DFT results

SrO2 (space group I4/mmm), (001) surface, ending in O over Sr, from the bulk band edges; HSE; ionization energy: 5.89 eV
Nb2OsB2 (space group P4/mnc), (Nb_Os + Os_Nb) defect complex, charge: 0; r²SCAN; energy to exchange two nearby atoms: 2.07 eV
Zr(Te0.7405S0.2595)2 (space group P-3m1), disordered solid solution; r²SCAN+rVV10; volume: 29.5 Å³ per atom
CaMg3(CO3)4 (space group R32), excess electron self-trapped as a small polaron; r²SCAN; trapping energy: 1.60 eV; level below conduction band: 4.19 eV; distortion energy: 2.59 eV; hopping barrier: 0.84 eV
Ga2Si2O7 (space group P21/c), Al_Si center; r²SCAN with HSE06 band edges; zero phonon line (electron capture at charge 0): 4.21 eV; relaxation energy (electron capture at charge 0): 1.41 eV; mean phonon energy (electron capture at charge 0): 64 meV; lower bound on the Huang Rhys factor (electron capture at charge 0): 21.9; classical barrier to nonradiative capture (electron capture at charge 0): 1.40 eV; emission peak if radiative (electron capture at charge 0): 2.81 eV
MgTe (space group F-43m), Te vacancy; r²SCAN+rVV10 with HSE06 band edges (remark: further charges may be stable); emission width at 300 K (hole capture at charge +1): 0.56 eV
LiGdCl4 (space group I41/a), (112) face, Cl termination above 2 Cl, from the bulk band edges; HSE; electron affinity: 2.89 eV
Ta3S2 (space group I4/mmm); r²SCAN+rVV10; exfoliation energy: 35.6 meV/Å²; exfoliation energy: 78 meV/atom; layer states at Fermi level: 0.32 per eV per atom; layer work function: 3.90 eV; layer thickness between outermost nuclei: 5.31 Å